DFT results

Q: What does EAM (force field) give for FeCoNi3Pt3 [C2/m]?
A: The shear modulus (VRH average) is 55.50 GPa, the VRH-averaged elastic modulus E is 152.5 GPa, the max. Γ phonon freq. (computed cell) is 261.6 cm⁻¹, the ν_VRH is 0.374, the longitudinal sound speed in the polycrystalline material is 4.289 km/s and the polycrystalline shear wave velocity is 1.924 km/s.

Task: estimate the GGA-PBEsol result for Ag2Zn2AlGaSe6 [P1, #1].
Answer: shear modulus (VRH average) 21.59 GPa, VRH-averaged elastic modulus E 57.97 GPa, max. Γ phonon freq. (computed cell) 371.6 cm⁻¹, E_mix (ref. AgZnGaSe3 and AgZnAlSe3, both Cm) 0.372 meV per atom, ν_VRH 0.343 and longitudinal sound speed in the polycrystalline material 4.097 km/s

Task: estimate the PET-OMat-S (machine-learned potential) result for Ti2TaMoCo12 [Fmm2, #42].
Answer: shear modulus (VRH average) 92.18 GPa, VRH-averaged elastic modulus E 240.1 GPa, max. Γ phonon freq. (computed cell) 279.9 cm⁻¹, E_mix (ref. TiMoCo6 and TiTaCo6, both Pmm2) -1.031 meV per atom, ν_VRH 0.302 and longitudinal sound speed in the polycrystalline material 5.835 km/s

Q: What does PET-MAD-S 1.6 (machine-learned potential) give for Ga3Al5As6Sb2 [R3m, #160]?
A: The shear modulus (VRH average) is 36.35 GPa, the VRH-averaged elastic modulus E is 91.06 GPa, the single-crystal elastic constant C11 is 114.4 GPa, the single-crystal elastic constant C12 is 37.05 GPa, the single-crystal elastic constant C13 is 30.22 GPa and the single-crystal elastic constant C33 is 128.1 GPa.

Task: estimate the PET-MAD-S 1.6 (machine-learned potential) result for YPd6Zn5 [Cmmm].
Answer: shear modulus (VRH average) 37.40 GPa, VRH-averaged elastic modulus E 101.7 GPa, ν_VRH 0.359, longitudinal sound speed in the polycrystalline material 4.210 km/s, polycrystalline shear wave velocity 1.972 km/s and Debye temperature from elastic constants 267.0 K

Q: What does rVV10 give for TiNiSnS3 [P21/m]?
A: The shear modulus (VRH average) is 22.61 GPa, the VRH-averaged elastic modulus E is 58.17 GPa and the ν_VRH is 0.286.

Q: What does GGA-PBEsol give for KSrRhH6 [F-43m, #216]?
A: The shear modulus (VRH average) is 20.11 GPa, the VRH-averaged elastic modulus E is 50.77 GPa, the single-crystal elastic constant C11 is 64.56 GPa, the single-crystal elastic constant C12 is 21.14 GPa and the single-crystal elastic constant C44 is 19.11 GPa.

Q: What does MACE-MPA-0+D3(BJ) (machine-learned potential) give for Be2Ge2PSbAs2 [C2]?
A: The shear modulus (VRH average) is 37.86 GPa, the VRH-averaged elastic modulus E is 97.99 GPa, the max. Γ phonon freq. (computed cell) is 568.8 cm⁻¹, the E_mix (ref. Be2Ge2PAs3 and Be2Ge2PSb3, both C2) is 4.159 meV per atom, the ν_VRH is 0.294 and the longitudinal sound speed in the polycrystalline material is 5.178 km/s.

Task: estimate the PET-OMat-S (machine-learned potential) result for HfZr2Fe9 [R-3m, #166].
Answer: shear modulus (VRH average) 65.24 GPa, VRH-averaged elastic modulus E 166.5 GPa, single-crystal elastic constant C11 215.0 GPa, single-crystal elastic constant C12 81.09 GPa, single-crystal elastic constant C13 75.24 GPa and single-crystal elastic constant C33 223.9 GPa

Q: What does MACE-MPA-0 (machine-learned potential) give for CoPt2Ni [R-3m]?
A: The shear modulus (VRH average) is 93.30 GPa, the VRH-averaged elastic modulus E is 246.2 GPa, the single-crystal elastic constant C11 is 378.7 GPa, the single-crystal elastic constant C12 is 176.7 GPa, the single-crystal elastic constant C13 is 145.8 GPa and the single-crystal elastic constant C33 is 356.6 GPa.

Q: What does MACE-MPA-0+D3(BJ) (machine-learned potential) give for InGa2TeSe2 [Cm, #8]?
A: The shear modulus (VRH average) is 17.33 GPa, the VRH-averaged elastic modulus E is 43.49 GPa and the ν_VRH is 0.255.

Q: What does PET-OMat-S (machine-learned potential) give for Zr4SnSiGe2 [Cm, #8]?
A: The shear modulus (VRH average) is 59.06 GPa, the VRH-averaged elastic modulus E is 151.4 GPa, the max. Γ phonon freq. (computed cell) is 321.7 cm⁻¹, the E_mix (ref. Zr2SiGe and Zr2SnGe, both Pmc21) is 9.401 meV per atom, the ν_VRH is 0.282 and the longitudinal sound speed in the polycrystalline material is 5.309 km/s.

Task: estimate the Stillinger-Weber (force field) result for CdZn3S2Te2 [P3m1, #156].
Answer: shear modulus (VRH average) 34.24 GPa, VRH-averaged elastic modulus E 89.69 GPa, single-crystal elastic constant C11 140.7 GPa, single-crystal elastic constant C12 64.28 GPa, single-crystal elastic constant C13 47.07 GPa and single-crystal elastic constant C33 115.4 GPa

Q: What does EAM (force field) give for Pd5Ni4 [Immm, #71]?
A: The shear modulus (VRH average) is 47.65 GPa, the VRH-averaged elastic modulus E is 130.0 GPa and the ν_VRH is 0.364.

Q: What does MACE-MPA-0 (machine-learned potential) give for Zn2MnNbO6 [P1, #1]?
A: The shear modulus (VRH average) is 61.11 GPa, the VRH-averaged elastic modulus E is 158.0 GPa, the ν_VRH is 0.293, the longitudinal sound speed in the polycrystalline material is 6.175 km/s, the polycrystalline shear wave velocity is 3.342 km/s and the Debye temperature from elastic constants is 493.8 K.

Q: What does MACE-MPA-0 (machine-learned potential) give for MnNiF6 [R-3, #148]?
A: The shear modulus (VRH average) is 42.24 GPa, the VRH-averaged elastic modulus E is 89.05 GPa, the single-crystal elastic constant C11 is 78.00 GPa, the single-crystal elastic constant C12 is -17.21 GPa, the single-crystal elastic constant C13 is 25.40 GPa and the single-crystal elastic constant C33 is 105.2 GPa.